Computed values

DFT (r2SCAN) predicts that dissolved Mg in TiSi in Pnma (rich limits set by the pure elements or spontaneous vacancies, ignoring other compounds) (remark: not checked against measurements) has an equilibrium activation energy of diffusion as an interstitial, from its most stable site (Ti-rich) of 6.28 eV and an equilibrium activation energy of diffusion as an interstitial, from its most stable site (Si-rich) of 6.56 eV. PBEsol on r2SCAN geometries predicts that dissolved Ru in IrSi in Pnma (rich limits set by the pure elements or spontaneous vacancies, ignoring other compounds) (remark: not checked against measurements) has an equilibrium activation energy of diffusion as an interstitial, from its most stable site (Ir-rich) of 3.85 eV and an equilibrium activation energy of diffusion as an interstitial, from its most stable site (Si-rich) of 5.30 eV. RPBE on r2SCAN geometries predicts that solute Na atoms in Nb4N3 in I4/mmm, tetragonal (chemical-potential range limited by precipitation of the pure elements or by vacancies forming spontaneously, without other compounds as competing phases) (remark: not checked against measurements) has an equilibrium activation energy of diffusion as an interstitial, from its most stable site (Nb-rich) of 8.49 eV and an equilibrium activation energy of diffusion as an interstitial, from its most stable site (N-rich) of 9.87 eV. optB86b-vdW on r2SCAN geometries predicts that solute Pd atoms in molybdenum monophosphide in P-6m2, hexagonal (chemical-potential range limited by precipitation of the pure elements or by vacancies forming spontaneously, without other compounds as competing phases) (remark: not checked against measurements) has an equilibrium activation energy of diffusion as an interstitial, from its most stable site (Mo-rich) of 5.15 eV and an equilibrium activation energy of diffusion as an interstitial, from its most stable site (P-rich) of 6.52 eV.